Simulation summary

PBEsol gives random substitution of ruthenium by zinc in Ru (P6_3/mmc) (6.2 per 100 lattice sites) a shortest Zn–Zn distance of 2.62 Å, a smallest separation between any zinc atom and its nearest ruthenium neighbour of 2.62 Å and a shortest Ru–Ru distance of 2.56 Å. HSE06 ΔSCF predicts that a Ga atom (bonded to 3 O at 1.76 to 2.05 Å and 1 N at 1.96 Å; 1.8 Å from the defect's centre; 1.4 Å into the amorphous SiO2 from the interface at the N face (000-1) of GaN) at an O vacancy (charge +2; 1.7 Å into the amorphous SiO2 from the interface at the N face (000-1) of GaN) in a stack of SiO2/GaN stack with interfaces on the polar GaN faces (remark: atoms' shifts narrowly missed their lab check; one small model of the interface; atoms move off their sites) has a Ga 2p CLS vs. the same atom with the defect absent of 2.69 eV. LAK on r2SCAN geometries gives an In atom (bonded to 6 O at 2.13 to 2.27 Å) in amorphous In-Zn-O with In:Zn = 2:1 (defect-free, quenched sample 6) (remark: such values missed their lab check, which had only other elements; a learned potential made the glass) a ¹¹⁵In quadrupolar coupling constant C_Q of 121 MHz. LC-ωPBE-D3(BJ)/SMD//B3LYP-D4 predicts that Hf-O bond scission in HfF3-OSi(OH)3 (Hf silicate cluster model) by aqueous HF in the presence of H3O⁺ (3 further explicit waters, etchant at 1 mol/L, its parts already together, a second alternative to the lowest path found, a path on which the metal first binds the new group) (remark: this method missed its lab check; the metal has fewer neighbors than in many solids, so may react far more easily than its film; the metal may hold too few waters; ωB97M-V's barriers on metals are below measured ones; forms with a further bridge, which can be much lower, were left out) has a largest free energy barrier at 25 °C measured from the reactants or any preceding minimum of 38.7 kJ/mol. r2SCAN+rVV10 predicts that the reaction Ta-O-H* + ZnEt2 → Ta-O-ZnEt* + C2H6 (next cycle's ligand exchange; following O-H* + TaCl5 → O-TaCl4* + HCl and then O-TaCl4* + H2O → O-TaCl3(OH)* + HCl and then O-TaCl3(OH)* + H2O → O-TaCl2(OH)2* + HCl and then O-TaCl2(OH)2* + H2O → O-TaCl(OH)3* + HCl and then O-TaCl(OH)3* + H2O → O-Ta(OH)4* + HCl; the grafted Ta is bonded to one O and one OH of the surface) on OH-terminated α-cristobalite SiO2(101) with 4.9 OH nm⁻² as single silanols (1.63 nm² cell) (remark: not checked against measurements) has an adsorption energy E_ads of the reactant (negative = exothermic) of -0.79 eV, a reaction energy after byproduct desorption, relative to the separated reactants of -1.70 eV, an energy of reaction with all products still adsorbed, relative to the isolated reactants of -1.88 eV and a ΔE_des (gaseous product) of 0.18 eV. r2SCAN+rVV10 predicts that a Cl atom (in Cl3OW; bonded to W) of reacted WOCl4 (split into Cl3OW (on Mo) and Cl (on Mo)) on bare Mo(110) (coverage 0.89 per nm²) (remark: other products may be lower) has a Cl-W bond distance of 2.29 Å and a height h above the top non-H atom of the adsorbate-free slab of 3.9 Å. r2SCAN+rVV10 predicts that ZrO2:(Y,W) in the polar Pca2₁ phase, on 6.25% and 3.12% of cation sites respectively (stress-free, one quasi-random Zr29Y2WO64 cell) (remark: not checked against measurements) has a direction-averaged optical permittivity of 5.06. LDA on r2SCAN+rVV10 geometries gives a free-standing (001) film of 6 cation layers cut from tetragonal (P42/nmc) Hf0.5Zr0.5O2 (indexed on a 3.6 × 3.6 × 5.2 Å cell, Hf and Zr in alternate planes, with 4 H2O taken up on each face per 26 Å² cell) (remark: not checked against measurements; it may have no barrier to the lower form; some molecules are loosely bound and turn easily; sensitive to the arrangement of H; only metastable) a size of the vacuum-level shift from one face to the other of 0.08 eV. r2SCAN+rVV10 gives a C atom (in C9H17N2Zr; bonded to H, 2 C and Zr; one of 5 alike) of the adsorbed product of the step ZrCp(NMe2)3 → Zr(C5H5)(NMe2)2* + NMe2* on bare wurtzite ZnO(10-10) (coverage 0.75 per nm²) (remark: the product may have lower forms) a C-H bond distance of 1.08 Å, a C–C bond length of 1.41 Å, a C-Zr bond distance of 2.55 Å and a height h above the top non-H atom of the adsorbate-free slab of 3.0 Å. r2SCAN+rVV10 gives a C atom (in a molecule with no bond to the surface; bonded to 3 H and C; one of 4 alike) of intact adsorbed SiH2(NEt2)2 on NH2- and NH-covered beta-phase Si3N4(0001) (6.0 and 6.0 per nm², respectively) (coverage 0.67 per nm²) a C-H bond distance of 1.09 Å, a C–C bond length of 1.52 Å and a height h above the top non-H atom of the adsorbate-free slab of 2.8 Å. r2SCAN+rVV10 with HSE06 band edges gives a Rh substitutional on Zn (Rh(Zn)) in ordered Mg0.5Zn0.5Se (P-4m2) (an ordered alloy, in the growth that favours it most, with chemical potentials relative to the elements of -0.05 eV for Rh and -0.82 eV for Zn) (remark: the defect may not keep this charge in a larger cell; an unsure finite-size correction; not checked against measurements) a formation energy at the VBM for charge state +3 of 1.34 eV. RPBE on r2SCAN geometries predicts that Sc impurity in AlRh (Pm-3m) (rich limits set by the pure elements or spontaneous vacancies, ignoring other compounds) (remark: the same calculation in r2SCAN missed its lab check) has an equilibrium activation energy for diffusion by the Al vacancy mechanism, relative to its most stable site (Rh-rich limit) of 2.00 eV and an equilibrium activation energy for diffusion by the Al vacancy mechanism, relative to its most stable site (Al-rich limit) of 3.59 eV. LC-ωPBE-D3(BJ)/SMD//B3LYP-D4 with no outer waters gives the aqueous equilibrium [Cu(H2O)6]²⁺ + C7H6N2 ⇌ [Cu(C7H6N2)(H2O)5]²⁺ + H2O (ligand, in any protonation state: benzimidazole) (remark: the same calculation in ωB97M-V/SMD missed its lab check; the method's mean absolute error on like measurements is 10.4 log units) a log₁₀ K_bind (25 °C) of 6.7. HSE06 + transition-state theory with a kT/h prefactor gives a threefold-coordinated N with a dangling bond (bonded to three Ga) near the Al2O3/GaN(0001) interface (1.0 Å into the GaN from interface 2, the N face, (000-1), of GaN against Al2O3, total charge 0, reaction: N-H → bare N + H on a nearby anion) (remark: one path at one site in one model; not checked against measurements) a log10 of the forward rate constant (s⁻¹) from the ZPE-corrected barrier at 125 °C of -5.4 and a log10 of the forward rate constant (s⁻¹) from the ZPE-corrected barrier at 400 °C of 2.3. r2SCAN gives vacancy-mediated Ge diffusion in MoC (P-6m2) (on C's site, paired with a vacancy of C) (remark: not checked against measurements) a vacancy–solute binding energy, positive for attraction of 0.22 eV. r2SCAN with half a core hole gives an O atom (neighbours Ga at 1.84 Å (which has 4 O), Ga at 1.97 Å (5 O), Zn at 2.03 Å (5 O), In at 2.64 Å (5 O); 2.25 Å from the defect) at an O vacancy (charge +2; the missing O was bonded to 1 In and 2 Ga; nearest metals Ga at 2.0 Å, In at 2.6 Å, Zn at 2.8 Å, Ga at 2.8 Å and Ga at 3.2 Å) in amorphous InGaZnO4 of low density (5.24 g/cm³) (remark: such values missed their lab check; a learned potential made the glass; includes a lasting rearrangement of the glass) an O K-edge absorption onset shift relative to the same atom without the defect of -0.14 eV and an O K-edge XANES centroid shift (same atom, with defect minus without) of -0.26 eV.